Calculated properties

Q: What does r2SCAN ΔSCF on r2SCAN+rVV10 geometries give for a surface Zr atom (bonded to 6 O, and to S of the adsorbate; 1.6 Å below the adsorbate-free surface's top heavy atom) beside intact adsorbed MeSH on hydroxylated monoclinic ZrO2(-111), with 4.5 bridging OH per nm² (coverage 0.75 per nm²) (remark: its lab check passed, but had no case like this; its calibration, in a metal, may not carry over; at best metastable, as a reacted form is lower; less sure for a transition metal in a compound)?
A: The EB(Zr 3d5/2) (adsorbate-free surface E_vac = 0, calibrated to one experimental line) is 185.83 eV.